## K₂NiCl₅ (I4mm, tetragonal)
MACE-MPA-0 (machine-learned potential) results
formation energy: -1.4 eV per atom

## CuAu₅ (C2/m, monoclinic)
GGA-PBEsol results
formation energy: 0.0 eV per atom

## Ru₇GeSi₆ (P4/mmm, tetragonal)
GGA-PBEsol results
formation energy: -0.7 eV per atom

## ordered Ta₀.₅Nb₀.₅Pd₃ (P-6m2, hexagonal)
r²SCAN results
formation energy: -0.4 eV per atom

## HfPd₅Al₄ (P4/mmm, tetragonal)
HSE results
formation energy: -1.0 eV per atom

## NaTlO (Pmmn)
r²SCAN results
formation energy: -1.1 eV per atom

## Ga₅B₂P₄Sb₃ (R3m, rhombohedral)
MACE-MPA-0 (machine-learned potential) results
formation energy: -0.1 eV per atom

## Li2Ba7Pb2P12O40 (P-1)
GGA-PBEsol results
formation energy: -2.6 eV per atom